Computed values

PBEsol on r²SCAN geometries predicts that substitutional Nb on the Rh sublattice at an anti-phase boundary on (110) in rhodium aluminide (#221) (with a shift of 1/2[1-11], after sliding sideways from the ideal structure) (remark: not checked against measurements; the guest's magnetic state differs between sites; this method finds another magnetic state) has an E_seg at the site nearest the fault plane, negative for binding of -0.709 eV. r²SCAN+rVV10 on rescaled rev-vdW-DF2 geometries predicts that the B_Mo defect 1.1 Å beneath the Si-terminated surface of tetragonal MoSi2(112) (B relaxes off the site) (remark: the same calculation in rev-vdW-DF2 missed its lab check on pure metals; metastable, as a structure with a displaced host atom lies lower; reference state: metastable, as the impurity lies lower away from the site) has a segregation energy E_seg with respect to the same type of site at a depth of 5.0 Å (negative if this site is favoured) of -1.26 eV. RPBE on r²SCAN geometries gives substitutional Ti on the Cu site at the maximum of the generalized stacking fault energy (GSFE) curve for 1/2[1-10] slip on the (110) plane in copper (#225) (remark: not checked against measurements; the reference site may not be converged) an E_seg at the site nearest the fault plane, negative for binding of 0.017 eV and an E_seg at the most stable site near the fault, negative for binding of -0.094 eV. PBEsol on rescaled r²SCAN geometries (VASP) predicts that Ga substituting for Ge at an intrinsic stacking fault (ISF) on (111) in germanium (#227) (charge -1) (remark: not checked against measurements) has an E_seg at the site nearest the fault plane, negative for binding of 0.026 eV and an E_seg at the most stable site near the fault, negative for binding of 0.010 eV. RPBE on rescaled rev-vdW-DF2 geometries gives Co/Si-terminated CoSi(100) with one Si atom in the outermost plane replaced by Ti (remark: the same calculation in rev-vdW-DF2 missed its lab check on pure metals) a segregation energy E_seg with respect to the same type of site at a depth of 4.4 Å (negative if this site is favoured) of 0.00 eV. RPBE on r²SCAN geometries gives substitutional Al on the Ru site at the maximum of the generalized stacking fault energy (GSFE) curve for 1/3[1-100] slip on the (0001) plane in ruthenium (#194) (remark: not checked against measurements; the reference site may not be converged) an E_seg at the site nearest the fault plane, negative for binding of -0.477 eV. r2SCAN meta-GGA gives interstitial B at the coherent twin boundary on (112) in Nb (Im-3m) (after sliding sideways from the ideal structure) (remark: not checked against measurements; may be too low, as whole planes slid; may not be converged with the cell's size) a minimum segregation energy over the fault sites (E_seg < 0 when bound) of -0.228 eV. RPBE on r²SCAN geometries gives substitutional Ta on the Ni sublattice at an anti-phase boundary on (110) in nickel monoaluminide (#221) (with a shift of 1/2[1-11], after sliding sideways from the ideal structure) (remark: not checked against measurements) an E_seg at the site nearest the fault plane, negative for binding of -0.586 eV. PBEsol on rescaled r²SCAN geometries (VASP) gives Ge substituting for Si at the (0001) stacking fault, (4,1) in Zhdanov notation, in silicon carbide (#186) (4H polytype, Zhdanov numbers counted towards the Si face, charge 0) (remark: not checked against measurements) a ΔE_seg = E(site nearest fault plane) − E(bulk hexagonal site) of 0.018 eV and a segregation energy at the most stable site near the fault (relative to the bulk hexagonal site, negative if bound) of 0.000 eV. r2SCAN meta-GGA gives Ru solute atom at an Mo lattice site, coherent TB on (112), in molybdenum (#229) (remark: not checked against measurements) an E_seg at the site nearest the fault plane, negative for binding of -0.410 eV and an E_seg at the most stable site near the fault, negative for binding of -0.446 eV. PBEsol on r²SCAN geometries predicts that Ti_In at the (10-10) IDB* inversion domain boundary in indium nitride (#186) (charge +1) (remark: not checked against measurements) has an E_seg at the site nearest the fault plane, negative for binding of -0.050 eV and an E_seg at the most stable site near the fault, negative for binding of -0.168 eV. r2SCAN meta-GGA predicts that Cr on Zr's site at the I2 stacking fault on (0001) in Zr (P63/mmc) (remark: not checked against measurements) has an E_seg at the site nearest the fault plane, negative for binding of -0.034 eV and an E_seg at the most stable site near the fault, negative for binding of -0.152 eV. BEEF-vdW on rescaled rev-vdW-DF2 geometries gives the δ-Ni2Si(100) slab in which one Si atom 0.6 Å below the Ni-terminated surface is replaced by Cl (axes b < a < c, Cl relaxes off the site) (remark: the same calculation in rev-vdW-DF2 missed its lab check on pure metals; reference state: metastable, as a structure with a displaced host atom lies lower) a segregation energy E_seg with respect to the same type of site at a depth of 3.5 Å (negative if this site is favoured) of -3.51 eV. r2SCAN meta-GGA predicts that Ag solute atom at an Pt lattice site, coherent TB on (111), in platinum (#225) (remark: not checked against measurements) has an E_seg at the site nearest the fault plane, negative for binding of -0.015 eV and an E_seg at the most stable site near the fault, negative for binding of -0.046 eV. BEEF-vdW on rescaled rev-vdW-DF2 geometries predicts that Si/Ti-terminated C54-TiSi2(131) with one Ti atom at 2.8 Å depth replaced by F (axes a < b < c, F relaxes off the site) (remark: the same calculation in rev-vdW-DF2 missed its lab check on pure metals; a host atom moved far off its site; reference state: a host atom moved far off its site) has a segregation energy E_seg with respect to the same type of site at a depth of 4.6 Å (negative if this site is favoured) of -0.36 eV. r2SCAN meta-GGA gives Mg on Zn's site at the coherent twin boundary on (111) in ZnSe (F-43m) (a rotation twin, charge 0) (remark: not checked against measurements) an E_seg at the site nearest the fault plane, negative for binding of -0.012 eV, an E_seg at the most stable site near the fault, negative for binding of -0.014 eV and a Δγ per 1% of sites (dilute random solution estimate) of -0.2 mJ/m². r²SCAN (VASP) gives Ti substituting for Ga at an intrinsic stacking fault (ISF) on (111) in gallium arsenide (#216) (charge +1) (remark: not checked against measurements; uncertain by about 0.005 eV from the potential step across the fault) a dopant segregation energy at the site closest to the fault plane, taken from the side of the polar fault with the lower dopant energy, negative values meaning segregation is favored of -0.106 eV. r2SCAN meta-GGA predicts that Sn substituting for Al at the I2 intrinsic stacking fault on (0001) in aluminum nitride (#186) (charge +1) (remark: not checked against measurements) has a dopant segregation energy at the site closest to the fault plane, taken from the side of the polar fault with the lower dopant energy, negative values meaning segregation is favored of 0.145 eV and a dopant segregation energy at the most favorable site near the fault, taken from the side of the polar fault with the lower dopant energy, negative values meaning segregation is favored of -0.001 eV. PBEsol on r²SCAN geometries gives substitutional Al on the In sublattice at an anti-phase boundary on (110) in indium arsenide (#216) (after sliding sideways from the ideal structure, charge 0) (remark: not checked against measurements; the reference site may not be converged) an E_seg at the site nearest the fault plane, negative for binding of 0.191 eV and an E_seg at the most stable site near the fault, negative for binding of 0.052 eV. PBEsol on r²SCAN geometries predicts that Re substituting for Ag at an intrinsic stacking fault (ISF) on (111) in silver (#225) (remark: not checked against measurements; this method finds another magnetic state) has an E_seg at the site nearest the fault plane, negative for binding of 0.095 eV and an E_seg at the most stable site near the fault, negative for binding of 0.000 eV. r²SCAN+rVV10 on rescaled rev-vdW-DF2 geometries gives platinum replacing one host atom in the outermost plane of the aluminum (111) surface (remark: the same calculation in rev-vdW-DF2 missed its lab check on pure metals; reference state: run without spin, though it may be magnetic) a segregation energy E_seg with respect to the same type of site at a depth of 4.7 Å (negative if this site is favoured) of -0.03 eV. r²SCAN+rVV10 on rescaled rev-vdW-DF2 geometries gives the Si-terminated IrSi(011) surface with one Si atom at 1.5 Å depth replaced by Ru (axes b < a < c) (remark: the same calculation in rev-vdW-DF2 missed its lab check on pure metals; a whole plane shifted sideways, so it may depend on the slab's size; reference state: a whole plane shifted sideways, so it may depend on the slab's size) a segregation energy E_seg with respect to the same type of site at a depth of 4.5 Å (negative if this site is favoured) of -0.35 eV. r2SCAN meta-GGA gives Zr on Ga's site at the inversion domain boundary of the type IDB* on (10-10) in GaN (P63mc) (charge +1) (remark: not checked against measurements) an E_seg at the site nearest the fault plane, negative for binding of -0.068 eV and an E_seg at the most stable site near the fault, negative for binding of -0.072 eV. r²SCAN (VASP) gives In on Si's site at the intrinsic stacking fault on (111) in Si (Fd-3m) (charge 0, with its carrier, as in a heavily doped crystal) (remark: not checked against measurements) an E_seg at the site nearest the fault plane, negative for binding of -0.194 eV.